DFT results

Q: What does r²SCAN+rVV10 give for a surface O atom (bonded to Zn, and to Zr of the adsorbate; 0.5 Å above the adsorbate-free surface's top heavy atom) beside the adsorbed product of the step O-H* + ZrCl4 → O-ZrCl3* + HCl on hydroxylated w-ZnO(0001) with a bridging OH coverage of 5.6 nm⁻² (coverage = 0.92/nm2) (remark: the slab has an unscreened polarization field; the product may have lower forms)?
A: The O-Zn bond distance is 1.93 Å and the surface–adsorbate O–Zr bond length is 1.83 Å.